Computed values

crystal, symmetry, case, functional, workfunction [eV]
Ti3InO (130), "Cmcm, orthorhombic", -, r2SCAN, 3.85
Al4Si (121), "I4/m, tetragonal", -, r2SCAN, 4.02
Eu3H (21-31), "P63/mcm, hexagonal", -, r2SCAN, 2.72
Ti3GeN2 (10-10), "P63/mmc, hexagonal", -, r2SCAN, 3.30
NbSe4 (100), "P4/mcc, tetragonal", -, r2SCAN, 5.43
YPdZn, Pnma, (112) surface, r²SCAN+rVV10, 3.76
Ni5B2 (311), "C2/c, monoclinic", nonmagnetic calculation, PBEsol, 5.12
HfZr4C4 (113), "P-1, triclinic", -, r2SCAN, 3.35
ScNiGa5 (112), "P4/mmm, tetragonal", nonmagnetic calculation, r2SCAN, 4.46
YTh3N (111), "Pm-3m, cubic", -, r2SCAN, 3.54
TaNiSi (001), "Pnma, orthorhombic", nonmagnetic calculation, r2SCAN, 4.61
Sr5LaO6 (130), "C2/m, monoclinic", -, r2SCAN, 2.77
LaPdGa (210), "Pnma, orthorhombic", -, r2SCAN, 3.20
TaW2B4, Immm, (110) surface, r2SCAN, 4.49
CrNi12Zn3, P4/mmm, (114) surface, r2SCAN, 4.85
Nb2Si (001), "I4/mcm, tetragonal", -, r2SCAN, 4.45
Y6GaTe3Se2 (11-1), "C2/m, monoclinic", -, r²SCAN+rVV10, 2.44
Ca2Pd3Cu (01-12), "R-3m, rhombohedral", -, r2SCAN, 3.35
CaPtZn (112), "Pnma, orthorhombic", -, r2SCAN, 3.48
KRhCd3 (010), "Imma, orthorhombic", -, r²SCAN+rVV10, 2.96
L12 ZrIr3 (221), "Pm-3m, cubic", -, r2SCAN, 4.47
Th3Sn2N2 (40-1), "C2/m, monoclinic", -, r²SCAN+rVV10, 3.78
Sr3CuGe2 (101), "Pnma, orthorhombic", -, r²SCAN+rVV10, 2.35
TiVMo2 (221), "Fm-3m, cubic", -, r2SCAN, 4.10
TaIr2Zn (112), "I4/mmm, tetragonal", -, r2SCAN, 4.78
LaNi3B (010), "Imma, orthorhombic", nonmagnetic calculation, r2SCAN, 4.05
Ni2HfSb (10-11), "P63/mmc, hexagonal", nonmagnetic calculation, r2SCAN, 4.04
Sc5Se2 (201), "C2/c, monoclinic", -, r2SCAN, 3.27
Tb2PdAl4Ge2 (116), "I4/mmm, tetragonal", -, r2SCAN, 4.00
CuSbS (100), "Pnma, orthorhombic", -, r²SCAN+rVV10, 4.57
Ta3W2Os (100), "Cmmm, orthorhombic", -, r2SCAN, 4.77
Sm2Rh3Zn (20-25), "R-3m, rhombohedral", -, r2SCAN, 3.49